Computed values

ThSF₂ (Pmmn) | DFT-HSE06 | calculated direct gap Eg^dir: 4.01 eV | calculated band-gap energy (incl. SOC): 4.04 eV | calculated min. direct gap (incl. SOC): 4.04 eV
Cs₂NaNbF₆ (Fm3̄m) | DFT-r2SCAN | calculated direct gap Eg^dir: 0.83 eV
LiTl2VCl5 (Cmc21) | DFT-HSE06 | calculated direct gap Eg^dir: 2.89 eV | calculated band-gap energy (incl. SOC): 2.48 eV
LaScO₂Se (Cmcm) | DFT-HSE06 | calculated direct gap Eg^dir: 3.19 eV | calculated band-gap energy (incl. SOC): 2.97 eV | calculated min. direct gap (incl. SOC): 3.09 eV
La₆HgGe₂S₁₄ (P3) | DFT-r2SCAN | calculated direct gap Eg^dir: 2.17 eV | calculated band-gap energy (incl. SOC): 2.11 eV
LiAcCl4 (I41/a) | DFT-HSE06 | calculated direct gap Eg^dir: 6.96 eV | calculated band-gap energy (incl. SOC): 6.83 eV | calculated min. direct gap (incl. SOC): 6.94 eV
Sr₃FeRhO₆ (R3̄c) | DFT-HSE06 | calculated direct gap Eg^dir: 2.73 eV
KPa(AsO4)2 (P-3m1) | DFT-HSE06 | calculated direct gap Eg^dir: 4.53 eV | calculated band-gap energy (incl. SOC): 4.39 eV | calculated min. direct gap (incl. SOC): 4.40 eV